Calculated properties

| crystal | symmetry | case | theory | ∫(ρ↑ − ρ↓) dV over the atom's Voronoi cell [electrons] |
|---|---|---|---|---|
| monoclinic HfO2 | P21/c | Lu on Hf's site next to Ta on Hf's site, charge -1, spin 1/2, about C1 symmetry, nucleus: Hf with 7 O at 2.06 to 2.25 Å, 3.43 Å from the atom with the most spin | DD-PBE0 on HSE06 geometries | 0.009 |
| 4H-SiC | - | Pt$_\text{i}$, 4H polytype, charge -1, spin 1/2, about C1 symmetry, nucleus: Si with 4 C at 1.87 to 1.90 Å and 1 Si at 2.54 Å, 2.54 Å from the atom with the most spin | r²SCAN on HSE06 geometries | 0.042 |